DFT results

formula & symmetry & system & theory & density of states within about 0.2 eV of the Fermi level [states/eV per atom] \\
\hline
RuPdAs & F$\bar{4}$3m, cubic & (110) slab, film thickness 8.1 Å & PBEsol & 0.616 \\